With r²SCAN+rVV10 shifted to the HSE06 gap, we obtain for Sb3O2F5 (P2/c) a refractive index n (λ → ∞) of 1.82, a clamped-ion dielectric permittivity ε(∞) of 3.30, an index of refraction at 589 nm of 1.85, a long-wavelength refractive-index anisotropy of 0.068, a Δn(589 nm) of 0.075 and an Abbe number of 31.
Calculations on beta-indium monoselenide with r²SCAN+rVV10 shifted to the HSE06 gap yield a refractive index n (λ → ∞) of 2.73, a clamped-ion dielectric permittivity ε(∞) of 7.48, an index of refraction at 589 nm of 2.98, a long-wavelength refractive-index anisotropy of 0.175, a Δn(589 nm) of 0.107 and an optical absorption edge at 1 μm⁻¹ (direct transitions only) of 1.30 eV. When InSe (P63/mmc) is measured, the electronic permittivity is 6.7 (β, in the basal plane, 298 K, Lorentz oscillator reflectance fit).
Calculations on Ge₂N₃Na (#36) with r²SCAN shifted to the HSE06 gap yield a refractive index n (λ → ∞) of 2.08, a clamped-ion dielectric permittivity ε(∞) of 4.34, an index of refraction at 589 nm of 2.13, a long-wavelength refractive-index anisotropy of 0.050, a Δn(589 nm) of 0.056 and an Abbe number of 29.
With r²SCAN+rVV10 shifted to the HSE06 gap, we obtain for Ba₆Br₃NP₂ (#12) a refractive index n (λ → ∞) of 2.28, a clamped-ion dielectric permittivity ε(∞) of 5.22, an index of refraction at 589 nm of 2.65, a long-wavelength refractive-index anisotropy of 0.043, a Δn(589 nm) of 0.177 and an optical absorption edge at 1 μm⁻¹ (direct transitions only) of 2.02 eV.
With r²SCAN+rVV10 shifted to the HSE06 gap, we obtain for Cs2HfBr4F2 (I4/mmm) a refractive index n (λ → ∞) of 1.73, a clamped-ion dielectric permittivity ε(∞) of 2.99, an index of refraction at 589 nm of 1.76, a long-wavelength refractive-index anisotropy of 0.095, a Δn(589 nm) of 0.112 and an Abbe number of 32.
Calculations on N₃O₉Tb (#14) with r²SCAN+rVV10 shifted to the HSE06 gap yield a refractive index n (λ → ∞) of 1.70, a clamped-ion dielectric permittivity ε(∞) of 2.88, an index of refraction at 589 nm of 1.72, a long-wavelength refractive-index anisotropy of 0.123, a Δn(589 nm) of 0.131 and an Abbe number of 39.
Calculations on AsP₄Y (#11) with r²SCAN shifted to the HSE06 gap yield a refractive index n (λ → ∞) of 3.37, a clamped-ion dielectric permittivity ε(∞) of 11.3, an index of refraction at 589 nm of 3.86, a long-wavelength refractive-index anisotropy of 0.175, a Δn(589 nm) of 0.592 and an optical absorption edge at 1 μm⁻¹ (direct transitions only) of 1.31 eV.
With r²SCAN+rVV10 shifted to the HSE06 gap, we obtain for Br₆ITa₃Te (#156) a refractive index n (λ → ∞) of 2.63, a clamped-ion dielectric permittivity ε(∞) of 6.93, an index of refraction at 589 nm of 2.61, a long-wavelength refractive-index anisotropy of 0.231, a Δn(589 nm) of 0.577 and an optical absorption edge at 1 μm⁻¹ (direct transitions only) of 1.46 eV.
With r²SCAN shifted to the HSE06 gap, we obtain for O₅RbSc₃ (#62) a refractive index n (λ → ∞) of 1.89, a clamped-ion dielectric permittivity ε(∞) of 3.56, an index of refraction at 589 nm of 1.92, a long-wavelength refractive-index anisotropy of 0.082, a Δn(589 nm) of 0.088 and an Abbe number of 41.
Calculations on BrFeO₂Sb (#4) with r²SCAN+U+rVV10 shifted to the HSE06 gap yield a refractive index n (λ → ∞) of 2.20, a clamped-ion dielectric permittivity ε(∞) of 4.85, an index of refraction at 589 nm of 2.28, a long-wavelength refractive-index anisotropy of 0.118, a Δn(589 nm) of 0.139 and an Abbe number of 20.
Calculations on GeO₉Rb₂Si₃ (#176) with r²SCAN shifted to the HSE06 gap yield a refractive index n (λ → ∞) of 1.63, a clamped-ion dielectric permittivity ε(∞) of 2.65, an index of refraction at 589 nm of 1.64, a long-wavelength refractive-index anisotropy of 0.014, a Δn(589 nm) of 0.014 and an Abbe number of 79.
With r²SCAN+rVV10 shifted to the HSE06 gap, we obtain for Cl₅GaPu (#15) a refractive index n (λ → ∞) of 2.35, a clamped-ion dielectric permittivity ε(∞) of 5.52, an index of refraction at 589 nm of 1.81, a long-wavelength refractive-index anisotropy of 0.995, a Δn(589 nm) of 1.472 and an optical absorption edge at 1 μm⁻¹ (direct transitions only) of 1.07 eV.
Calculations on O₁₂P₃SbZr (#161) with r²SCAN shifted to the HSE06 gap yield a refractive index n (λ → ∞) of 1.63, a clamped-ion dielectric permittivity ε(∞) of 2.67, an index of refraction at 589 nm of 1.65, a long-wavelength refractive-index anisotropy of 0.009, a Δn(589 nm) of 0.010 and an Abbe number of 50.
Calculations on F₈Sb₂Zn (#12) with r²SCAN+rVV10 shifted to the HSE06 gap yield a refractive index n (λ → ∞) of 1.69, a clamped-ion dielectric permittivity ε(∞) of 2.85, an index of refraction at 589 nm of 1.71, a long-wavelength refractive-index anisotropy of 0.074, a Δn(589 nm) of 0.080 and an Abbe number of 37.
Calculations on CsRbCa2As2 (P4mm) with r²SCAN+rVV10 shifted to the HSE06 gap yield a refractive index n (λ → ∞) of 2.38, a clamped-ion dielectric permittivity ε(∞) of 5.67, an index of refraction at 589 nm of 2.71, a long-wavelength refractive-index anisotropy of 0.000, a Δn(589 nm) of 0.011 and an optical absorption edge at 1 μm⁻¹ (direct transitions only) of 2.48 eV.
Calculations on CuF₈H₂Sn (#2) with r²SCAN+rVV10 shifted to the HSE06 gap yield a refractive index n (λ → ∞) of 1.44, a clamped-ion dielectric permittivity ε(∞) of 2.07, an index of refraction at 589 nm of 1.45, a long-wavelength refractive-index anisotropy of 0.085, a Δn(589 nm) of 0.088 and an Abbe number of 96.
Calculations on Cs2KYBr6 (P21/c) with r²SCAN+rVV10 shifted to the HSE06 gap yield a refractive index n (λ → ∞) of 1.71, a clamped-ion dielectric permittivity ε(∞) of 2.91, an index of refraction at 589 nm of 1.74, a long-wavelength refractive-index anisotropy of 0.006, a Δn(589 nm) of 0.006 and an Abbe number of 34.
With r²SCAN shifted to the HSE06 gap, we obtain for Cu₃F₁₂LiRb₂ (#166) a refractive index n (λ → ∞) of 1.72, a clamped-ion dielectric permittivity ε(∞) of 2.95, an index of refraction at 589 nm of 1.82, a long-wavelength refractive-index anisotropy of 0.053, a Δn(589 nm) of 0.108 and an Abbe number of 7.0.
Calculations on HfMg₂O₄ (#12) with r²SCAN shifted to the HSE06 gap yield a refractive index n (λ → ∞) of 1.76, a clamped-ion dielectric permittivity ε(∞) of 3.11, an index of refraction at 589 nm of 1.79, a long-wavelength refractive-index anisotropy of 0.102, a Δn(589 nm) of 0.109 and an Abbe number of 48.
Calculations on O₂Pa₂S₂Se (#166) with r²SCAN+rVV10 shifted to the HSE06 gap yield a refractive index n (λ → ∞) of 3.13, a clamped-ion dielectric permittivity ε(∞) of 9.77, an index of refraction at 589 nm of 3.72, a long-wavelength refractive-index anisotropy of 0.194, a Δn(589 nm) of 0.286 and an optical absorption edge at 1 μm⁻¹ (direct transitions only) of 1.53 eV.
Calculations on wurtzite-derived MoN₄Zn₃ with r²SCAN shifted to the HSE06 gap yield a refractive index n (λ → ∞) of 2.62, a clamped-ion dielectric permittivity ε(∞) of 6.85, an index of refraction at 589 nm of 2.78, a long-wavelength refractive-index anisotropy of 0.065, a Δn(589 nm) of 0.085 and an Abbe number of 13.
Calculations on As₂Br₉Tl₃ (#8) with r²SCAN+rVV10 shifted to the HSE06 gap yield a refractive index n (λ → ∞) of 2.45, a clamped-ion dielectric permittivity ε(∞) of 6.00, an index of refraction at 589 nm of 2.71, a long-wavelength refractive-index anisotropy of 0.015, a Δn(589 nm) of 0.038 and an optical absorption edge at 1 μm⁻¹ (direct transitions only) of 2.58 eV.
Calculations on AcBa₂O₅Tl (#36) with r²SCAN shifted to the HSE06 gap yield a refractive index n (λ → ∞) of 2.02, a clamped-ion dielectric permittivity ε(∞) of 4.09, an index of refraction at 589 nm of 2.12, a long-wavelength refractive-index anisotropy of 0.021, a Δn(589 nm) of 0.026 and an optical absorption edge at 1 μm⁻¹ (direct transitions only) of 2.72 eV.
Calculations on Mg3ZnO4 (P4/mmm) with r²SCAN shifted to the HSE06 gap yield a refractive index n (λ → ∞) of 1.78, a clamped-ion dielectric permittivity ε(∞) of 3.17, an index of refraction at 589 nm of 1.80, a long-wavelength refractive-index anisotropy of 0.010, a Δn(589 nm) of 0.012 and an Abbe number of 51.
With r²SCAN+rVV10 shifted to the HSE06 gap, we obtain for Ra₂Sb₂Zn (#72) a refractive index n (λ → ∞) of 3.19, a clamped-ion dielectric permittivity ε(∞) of 10.2, an index of refraction at 589 nm of 3.99, a long-wavelength refractive-index anisotropy of 0.213, a Δn(589 nm) of 0.408 and an optical absorption edge at 1 μm⁻¹ (direct transitions only) of 1.26 eV.
Calculations on yttrium oxide (#167) with r²SCAN shifted to the HSE06 gap yield a refractive index n (λ → ∞) of 1.91, a clamped-ion dielectric permittivity ε(∞) of 3.64, an index of refraction at 589 nm of 1.94, a long-wavelength refractive-index anisotropy of 0.043, a Δn(589 nm) of 0.046 and an Abbe number of 44. In the lab, Y2O3 (Ia-3) shows a refractive index of 1.92 (at 589 nm) and an electronic permittivity of 3.64.
Calculations on MoS₂Se₂W (#156) with r²SCAN shifted to the HSE06 gap+SOC yield a refractive index n (λ → ∞) of 3.51, a clamped-ion dielectric permittivity ε(∞) of 12.3, an index of refraction at 589 nm of 4.36, a long-wavelength refractive-index anisotropy of 0.759, a Δn(589 nm) of 1.503 and an optical absorption edge at 1 μm⁻¹ (direct transitions only) of 1.71 eV.
Calculations on alpha-FeC₂O₄·2H₂O with r²SCAN+U+rVV10 shifted to the HSE06 gap yield a refractive index n (λ → ∞) of 1.64, a clamped-ion dielectric permittivity ε(∞) of 2.70, an index of refraction at 589 nm of 1.67, a long-wavelength refractive-index anisotropy of 0.281, a Δn(589 nm) of 0.302 and an Abbe number of 39.
Calculations on Cl₆CsIn₂Y (#146) with r²SCAN+rVV10 shifted to the HSE06 gap yield a refractive index n (λ → ∞) of 1.87, a clamped-ion dielectric permittivity ε(∞) of 3.51, an index of refraction at 589 nm of 1.94, a long-wavelength refractive-index anisotropy of 0.014, a Δn(589 nm) of 0.015 and an Abbe number of 19.
Calculations on BaZr(PO4)2 (P-3) with r²SCAN shifted to the HSE06 gap yield a refractive index n (λ → ∞) of 1.69, a clamped-ion dielectric permittivity ε(∞) of 2.87, an index of refraction at 589 nm of 1.71, a long-wavelength refractive-index anisotropy of 0.028, a Δn(589 nm) of 0.029 and an Abbe number of 52.
With r²SCAN+rVV10 shifted to the HSE06 gap, we obtain for C₁₆H₂₀Br₄CdN₆O₈ (#2) a refractive index n (λ → ∞) of 1.73, a clamped-ion dielectric permittivity ε(∞) of 3.01, an index of refraction at 589 nm of 1.77, a long-wavelength refractive-index anisotropy of 0.204, a Δn(589 nm) of 0.228 and an Abbe number of 30.
With r²SCAN+U shifted to the HSE06 gap, we obtain for SrMn3O6 (Cc) a refractive index n (λ → ∞) of 2.32, a clamped-ion dielectric permittivity ε(∞) of 5.37, an index of refraction at 589 nm of 2.61, a long-wavelength refractive-index anisotropy of 0.282, a Δn(589 nm) of 0.544 and an optical absorption edge at 1 μm⁻¹ (direct transitions only) of 2.28 eV.